Computed values

PBEsol gives a Mn dopant on a Ru site in RuSn₂ (I4/mcm) (1-in-8 replacement) a substitutional energy of 0.28 eV. PBEsol gives a S dopant on a Cl site in Rb₂NbCl₆ (Fm3̄m) (1-in-24 replacement) a substitutional energy of 0.70 eV. r2SCAN+rVV10 predicts that the neutral In vacancy in Cs₂InF₅ (P4/mmm) (32-atom cell, chemical potentials of the pure elements) has a ΔE_f of 13.70 eV. r²SCAN gives a neutral Sn interstitial in Sn2SiGeO8 (C2) (24-atom cell) a largest displacement of a host atom of 0.763 Å. SG4 predicts that a Na dopant on a Ti site (next to 10 Pd and 4 Ti) in Ti₃Pd₅ (P4/mmm) (1-in-12 replacement) has an average DOS within approximately ±0.4 eV of the Fermi level of 0.816 states/eV per atom. HSE06 gives a neutral Ca antisite on the Mg site (site 4 of 5) in CaMg₁₄Zr (P4/mmm) (32 atoms per supercell) an average DOS within approximately ±0.4 eV of the Fermi level of 0.495 states/eV per atom. SevenNet-0 (machine-learned potential) gives KV2Br3Cl3 (Cm) a ΔH_f of -1.37 eV atom⁻¹. HSE06 gives a neutral C interstitial in PdCu5Zn6 (Cmmm) (36-atom cell, from the pure elements) (remark: doubtful: it includes the strain energy of another functional's geometry) a ΔE_f of 3.37 eV. r2SCAN+D3(BJ) gives a neutral Te antisite on the Nb site in NbTe₅ (Cmcm) (36-atom host supercell, Nb-rich regime) a ΔE_f of 3.47 eV. PBEsol gives a HfAgGe₂(1 0 0) slab (P4/nmm) (slab thickness = 7.7 Å) a γ_surf of 1.67 J/m2. r2SCAN+SOC gives La₂Zn₃Ga₂ (C2/m) an average DOS within approximately ±0.4 eV of the Fermi level of 0.549 states/eV per atom. HSE06 gives a neutral Ga antisite on the Ru site in MgSc₄RuGa₂ (R3̄m) (32-atom cell, chemical potentials of the pure elements) (remark: doubtful: it includes the strain energy of another functional's geometry) a ΔE_f of -0.06 eV. HSE06 predicts that a Fe dopant on an Ir site in iridium diphosphide (IrP₂) (P2₁/c) (1-in-12 replacement) has a calculated largest energy gap near the Fermi level of 1.197 eV and a calculated ε(lowest unoccupied) − ε(highest occupied) of 0.000 eV. Experimentally, undoped IrP2 (P21/c) has an optical gap of 1.1 eV (300 K, direct). HSE06 gives Ge substituting for Sn (site 1 of 2) in SrCaSn2Te4 (P2/m) (1 in 8) a calculated largest energy gap near the Fermi level of 1.589 eV and a calculated ε(lowest unoccupied) − ε(highest occupied) of 1.589 eV. r²SCAN gives Ga₄Se₃STe₂ (Cm) a ΔH_f of -0.64 eV atom⁻¹. LDA predicts that a neutral Cu antisite on the Y site in Mg₃Y₃CuGe₂ (P6̄2m) (27-atom cell, chemical potentials of the pure elements) (remark: doubtful: it includes the strain energy of another functional's geometry) has a ΔE_f of 3.14 eV. r²SCAN gives Au6CuAl2 (Fmmm) a cell parameter a of 4.137 Å, a cell length b of 11.28 Å, a c lattice constant of 12.46 Å, a mass density of 14.84 g/cc, a ⟨d_NN⟩ of 2.659 Å and a shortest interatomic contact of 2.642 Å. rev-vdW-DF2 predicts that a (100) thin film of CaRuSn (slab thickness of about 9 Å, indexed in the ordered cell, Ca atoms nearest the surface replaced with Y) has a work function of 4.04 eV. r²SCAN gives SrVO₃ (R3̄m) (remark: doubtful: the cells may be in different spin or electronic states, so their differences needn't come from the stated change) an average DOS within approximately ±0.4 eV of the Fermi level of 0.348 states/eV per atom. WC gives vanadium(II) selenide (VSe) (Cmcm) a highest spin magnetic moment among all atomic sites of 2.194 μB. HSE06 gives Cd substituting for Cu (site 1 of 2) in Cu3BiSe4 (Pmn21) (1 in 12) a substitutional energy of -0.83 eV. PBEsol predicts that the (110) surface of Fe5Si (P4/mmm) (7.9 Å film) has an average DOS within approximately ±0.2 eV of the Fermi level of 1.065 states/eV per atom, a spin polarization near the Fermi level of 0.25 % and a highest spin magnetic moment among all atomic sites of 2.663 μB. SevenNet-0 (machine-learned potential) predicts that the neutral C vacancy in MgB₂C₂ (Pnnm) (60-atom cell, chemical potentials of the pure elements) has a ΔE_f of 2.68 eV. HSE06 predicts that a Sb dopant on a S site (site 1 of 3) in BeLa₃LuS₇ (P6₃) (1-in-14 replacement) (remark: doubtful: it includes the strain energy of another functional's geometry) has a substitutional energy of 3.90 eV.